First-principles data

HfZrSe3Te in #11 by PBE+D3(BJ) => mean spacing of the layers 6.239 Å
InGaSe2 in Pm by PBE+D3(BJ) => mean spacing of the layers 8.181 Å
HfZrSe4 in P2/c by r2SCAN+D3(BJ) => mean spacing of the layers 6.184 Å
HfSnSe2Te2 in #10 by rVV10 => mean spacing of the layers 6.553 Å